Task: estimate the r2SCAN result for tetragonal Ta-Al-Sn compound Ta$_4$AlSn (space group I422) (on the lattice of Ta4AlGe).
Answer: mean distance to the closest neighbouring atom 2.655 Å and mean bond length between the Sn site and its 10 nearest neighbours 2.674 Å